First-principles data

We ran rigid-ion Morse (force field) on Mg3ZnSi4O12 (C2) and found that its bulk modulus is 97 GPa. We ran MACE-MPA-0 (machine-learned potential) on Na4BiSb3Se8 (R-3m) and found that its bulk modulus is 35 GPa. When AlAs2Ga3Sb2 (Pm, no. 6) is calculated with PBEsol, the bulk modulus is 60 GPa. When ordered Zn0.5Cd0.5Te (P-4m2, no. 115) is calculated with PET-OMat-S (machine-learned potential), the bulk modulus is 38 GPa. When InGa2Al2As2P3 (Cm) is calculated with MACE-MPA-0 (machine-learned potential), the bulk modulus is 79 GPa. When ClGa2ITe2 (P2/m, no. 10) is calculated with PET-MAD-S 1.6+D3(BJ) (machine-learned potential), the bulk modulus is 19 GPa. We ran PET-OMat-S (machine-learned potential) on C5Pb2Si3 (C2, no. 5) and found that its bulk modulus is 154 GPa. When ordered Si1.5Ge1.5N4 (R-3m, no. 166) is calculated with SevenNet-0 (machine-learned potential), the bulk modulus is 281 GPa.